First-principles data

orthorhombic W₂MoGeSi₅ in Cmmm; r²SCAN; formation energy from the elements: -0.28 eV/atom
orthorhombic LiHf₃NiPd₂AlSn₂ in Imm2; r²SCAN; formation energy from the elements: -0.68 eV/atom
Li8Zn2As2Se3 in R-3m; r²SCAN+rVV10; formation energy from the elements: -1.08 eV/atom
tetragonal Nb₃Pt₃Au₂ in P4₂/n; r²SCAN; formation energy from the elements: -0.41 eV/atom
KSr2Mg2S2F5 in I4/mmm; r²SCAN+rVV10; formation energy from the elements: -3.26 eV/atom
orthorhombic Ti₂GaGe₃ in Pmma; r²SCAN; formation energy from the elements: -0.46 eV/atom
orthorhombic Ti₃SnO₈ in Immm; HSE06; formation energy from the elements: -2.78 eV/atom
Rb5Ba4Ta4O16 in Cmmm; r²SCAN+rVV10; formation energy from the elements: -2.88 eV/atom
orthorhombic MgAl₂As₂Te in Cmc2₁; r²SCAN; formation energy from the elements: -0.70 eV/atom
alpha-LaB₃O₆; HSE06; formation energy from the elements: -2.89 eV/atom
tetragonal NaBa₂La₂Zn₁₂ in I4/mmm; r²SCAN; formation energy from the elements: -0.29 eV/atom
rhombohedral Li₆Mg₅Ni₁₄Cu₄Bi₁₆ in R3̄m; r²SCAN; formation energy from the elements: -0.12 eV/atom
Cs3Sc2AlF12 in P-1; r²SCAN; formation energy from the elements: -3.83 eV/atom
millerite (NiS) in R3m, no spin; r²SCAN; formation energy from the elements: -0.45 eV/atom [experiment: NiS (millerite, R3m): formation enthalpy -82 kJ/mol (298.15 K)]
tetragonal YScRh₂Te₂ in I4̄2d; r²SCAN+rVV10; formation energy from the elements: -1.21 eV/atom
trigonal W₄Sb₃As₃Se₈ in P3, no spin; HSE06+D3; formation energy from the elements: -0.35 eV/atom
MgCd2Te3 in P42/mnm; r²SCAN+rVV10; formation energy from the elements: -0.63 eV/atom
triclinic Ga₇MoSi₈O₂₈ in P1; r²SCAN; formation energy from the elements: -2.52 eV/atom
tetragonal ordered In₀.₂₅Ga₀.₇₅Te in I422; r²SCAN+rVV10; formation energy from the elements: -0.29 eV/atom
triclinic Ba₅Fe₅In₂(SO₄)₁₂ in P1̄; r²SCAN+U; formation energy from the elements: -2.00 eV/atom
cubic BiInTe₂ in Fd3̄m; r²SCAN; formation energy from the elements: -0.29 eV/atom
InRe7Te8Se8Cl32 in P1; HSE06+D3; formation energy from the elements: -0.65 eV/atom
orthorhombic Lu₂YN₃ in Immm; r²SCAN; formation energy from the elements: -2.02 eV/atom
tetragonal MoGaAl in I4₁/amd; r²SCAN; formation energy from the elements: -0.26 eV/atom